Computed values

amorphous InGaZnO4 (cooled at 270 K/ps), O atom (bonded to 1 In, 1 Ga and 1 Zn at 1.86 to 2.04 Å), defect-free, quenched sample 5 by r2SCAN (remark: such values missed their lab check; a learned potential made the glass) → quadrupole coupling C_Q of ¹⁷O 4.48 MHz, field-gradient asymmetry η 0.84